First-principles data

## Al(C2H5)2I* on Al-terminated θ-CuAl2(001)
rev-vdW-DF2 results
remark: this method missed its lab check
adsorption energy (negative values indicate binding): -1.57 eV
ΔE_form (ref. Al(s), CH4(g), HI(g), H2(g)): 0.26 eV

## Nb in place of Hf at the 180° domain wall on (010) in polar orthorhombic (Pca21) HfO2, with the tetragonal pattern reversed and the polar layers in register, which is locally Pbca, charge +1, defect at (0, 0, 0) of the non-polar parent's cell, one defect per 53 Å² of wall
HSE06 on r2SCAN+rVV10 geometries results
remark: not checked against measurements; uncorrected for its images' field, which can attract the wall
E_b to the domain wall (positive if attractive): -0.006 eV
magnitude of the defect energy difference between the two domains: 0.000 eV

## monoclinic ZrO2 [P21/c], interstitial H next to interstitial O, charge +1, at a 3-fold site of O, C1 symmetry, atom: the defect's O, with 1 O and 2 Zr as neighbours
DFT (r2SCAN) results
highest local vibrational mode (LVM) frequency with only this atom allowed to move: 664 cm^-1
Einstein wavenumber along the intermediate principal axis (all other atoms fixed): 425 cm^-1
ν̃_E (softest axis, all other atoms fixed): 237 cm^-1

## diamond (C), Ti_C defect, charge -1, spin 1/2, about D2d symmetry, nucleus: C with 4 C at 1.52 to 1.54 Å, 5.06 Å from the atom with the most spin, mean of 8 alike
hybrid DFT (HSE06) results
isotropic HFCC for ¹³C: 1.93 MHz
¹³C anisotropic hyperfine parameter b (A∥ = a + 2b): 0.09 MHz
net unpaired spin inside the atomic Voronoi polyhedron: 0.001 electrons